First-principles data

With transition-state theory on rev-vdW-DF2//r²SCAN+rVV10, we obtain for the reaction N-H* + TiBr4 → N-TiBr3* + HBr on a-Si3N4 surface bearing 4.3 NH2 groups and 4.3 NH groups per nm² (1.16 nm² periodic slab, gas held at 10 Pa) (remark: this method missed its lab check on sticking probabilities; its edge-sharing tetrahedra may be unusually reactive; one patch of a glass that a learned potential made; the adsorbed by-product has given its proton to another atom; the saddle may be that of another motion; the slab has a lower form) a log10 kr (reverse reaction, kr in s⁻¹) at 250 °C of 8.8. Calculations on the reaction Ta(NMe2)5 → Ta(NMe2)4* + NMe2* (Ta(NMe2)5 = pentakis(dimethylamido)tantalum) at a full inhibitor layer of acetylacetone (enol) (bound by Hacac → C5H7O2* + ½ H2; 2.7 per nm²), less one molecule per cell, on clean W(110) (1.48 nm² periodic slab, gas held at 10 Pa) with transition-state theory on r²SCAN+rVV10 (remark: not checked against measurements; a product has no bond to the surface, and might desorb; with estimated vibrations) yield a log10 kr (reverse reaction, kr in s⁻¹) at 250 °C of 0.1. With transition-state theory on HSE06-D3(BJ)//r²SCAN+rVV10, we obtain for the reaction HfCl4 → HfCl3* + Cl* at a full inhibitor layer of (dimethylamino)trimethylsilane (bound by SiMe3(NMe2) + H* → SiC3H9* + C2H7N; 2.8 per nm²) on OH-covered Cu2O(100) (5.6 bridging OH per nm²), a model for native Cu oxide (1.43 nm² periodic slab, gas held at 10 Pa) (remark: not checked against measurements; a product has no bond to the surface, and might desorb; a surface atom is drawn up, over an unknown barrier; with estimated vibrations) a log10 kr (reverse reaction, kr in s⁻¹) at 250 °C of -6.8. With transition-state theory on r²SCAN+rVV10, we obtain for the reaction Ru(tmm)(CO)3 → Ru(tmm)(CO)2* + CO* (Ru(tmm)(CO)3 = tricarbonyl(trimethylenemethane)ruthenium) at a full inhibitor layer of benzotriazole (bound by benzotriazole → C6H5N3*; 1.9 per nm²) on clean Ru(0001) (1.57 nm² periodic slab, gas held at 10 Pa) (remark: not checked against measurements; from a constrained structure, not a true saddle; the inhibitors move aside, over an unknown barrier; with estimated vibrations) a log10 kr (reverse reaction, kr in s⁻¹) at 250 °C of 8.3 and a log10 γ (γ = reaction probability per collision) at 250 °C of 0.0. With transition-state theory on optB88-vdW//r²SCAN+rVV10, we obtain for the reaction Hf(NMe2)4 → C8H23HfN4* + H* (by C-H scission; Hf(NMe2)4 = tetrakis(dimethylamido)hafnium) at a full inhibitor layer of butanal (bound by butanal → C4H7O* + ½ H2; 5.9 per nm²), less one molecule per cell, on clean Mo(110) (1.54 nm² periodic slab, gas held at 10 Pa) (remark: not checked against measurements; a product has no bond to the surface, and might desorb; with estimated vibrations) a log10 kr (reverse reaction, kr in s⁻¹) at 250 °C of 1.7. Calculations on the reaction O-H* + HfI4 → O-HfI3* + HI on hydroxylated monoclinic ZrO2(-111), with 4.5 bridging OH per nm² (1.33 nm² cell, gas at 10 Pa) with transition-state theory on rev-vdW-DF2//r²SCAN+rVV10 (remark: this method missed its lab check on sticking probabilities; a lower path may exist; other bonds change too) yield a log10 kr (reverse reaction, kr in s⁻¹) at 250 °C of 11.0 and a log10 γ (γ = reaction probability per collision) at 250 °C of 0.0. With transition-state theory on optB88-vdW//r²SCAN+rVV10, we obtain for the reaction O-H* + SiH3Me → O-SiH2Me* + H2 (SiH3Me = methylsilane) on amorphous Al2O3 with 7.2 OH per 100 Å² of surface (1.11 nm² periodic slab, gas held at 10 Pa) (remark: r2SCAN+rVV10 missed its lab check on sticking probabilities; a higher saddle may lie on the way; one patch of a glass that a learned potential made; other bonds change too; the slab has a lower form) a log10 kr (reverse reaction, kr in s⁻¹) at 250 °C of -1.1 and a log10 γ (γ = reaction probability per collision) at 250 °C of -7.9. Calculations on the reaction [C4H9O3P]H* + Hf(OtBu)4 → [C4H9O3P]Hf(OtBu)3* + tBuOH (Hf(OtBu)4 = tetrakis(tert-butoxo)hafnium) at a full inhibitor layer of butylphosphonic acid (bound by BuPO3H2 + OH* → PC4H10O3* + H2O; 3.4 per nm²) on amorphous SiO2 with 4.1 OH per 100 Å² of surface (1.45 nm² periodic slab, gas held at 10 Pa) with transition-state theory on r²SCAN+rVV10 (remark: not checked against measurements; a chelated product may be lower; from a constrained structure, not a true saddle; one patch of a glass that a learned potential made; the slab has a lower form; the top may be a constrained point on the way into the layer; with estimated vibrations) yield a log10 kr (reverse reaction, kr in s⁻¹) at 250 °C of 11.4. Calculations on the reaction [C5HF6O2]* + HfCl4 → Cl* + [C5HF6O2]HfCl3* at a full inhibitor layer of hexafluoroacetylacetone (enol) (bound by Hhfac → C5HO2F6* + ½ H2; 2.7 per nm²) on bare Cu(111) (1.48 nm² cell, gas at 10 Pa) with transition-state theory on r²SCAN+rVV10 (remark: not checked against measurements; a higher saddle may lie on the way; a product has no bond to the surface, and might desorb; from a constrained structure, not a true saddle; the top may be a constrained point on the way into the layer; with estimated vibrations) yield a log10 kr (reverse reaction, kr in s⁻¹) at 250 °C of -2.3. Calculations on the reaction RuO4 → RuO3* + O* at a full inhibitor layer of trimethoxy(phenyl)silane (bound by SiPh(OMe)3 → SiC8H11O2* + CH3O*; 1.1 per nm²), less one molecule per cell, on TiN (100), bare (1.78 nm² periodic slab, gas held at 10 Pa) with transition-state theory on rev-vdW-DF2//r²SCAN+rVV10 (remark: not checked against measurements; an unconfirmed saddle; other bonds change too; with estimated vibrations) yield a log10 kr (reverse reaction, kr in s⁻¹) at 250 °C of -4.8 and a log10 γ (γ = reaction probability per collision) at 250 °C of 0.0. Calculations on the reaction O-H* + Hf(NEtMe)4 → O-Hf(NEtMe)3* + HNEtMe (Hf(NEtMe)4 = tetrakis(ethylmethylamido)hafnium) at a full inhibitor layer of acetylacetone (enol) (bound by Hacac + OH* → C5H7O2* + H2O; 3.3 per nm²), less one molecule per cell, on amorphous HfO2 with 6.7 OH per 100 Å² of surface (1.19 nm² periodic slab, gas held at 10 Pa) with transition-state theory on rev-vdW-DF2//r²SCAN+rVV10 (remark: not checked against measurements; one patch of a glass that a learned potential made; with estimated vibrations) yield a log10 kr (reverse reaction, kr in s⁻¹) at 250 °C of 13.0 and a log10 γ (γ = reaction probability per collision) at 250 °C of -24.6. With transition-state theory on HSE06-D3(BJ)//r²SCAN+rVV10, we obtain for the reaction MoO2Cl* + H2 → MoHO2* + HCl on N-MoO2Cl* on AlN(0001) (surface Al terminated by 75% NH2 and 25% NH3), formed by reaction of MoO2Cl2 with N-H* and elimination of HCl (1.00 nm² periodic slab, gas held at 10 Pa) (remark: not checked against measurements; the adsorbed by-product has given its proton to another atom; the polar slab has an unscreened field; the precursor's own reaction is doubtful; the reference surface relaxed to a lower form) a log10 kr (reverse reaction, kr in s⁻¹) at 250 °C of 10.1, an EA (Arrhenius) for volatile product desorption at 250 °C of 0.52 eV and a log10 of the desorption rate constant of the gaseous product in s⁻¹ at 250 °C of 11.2.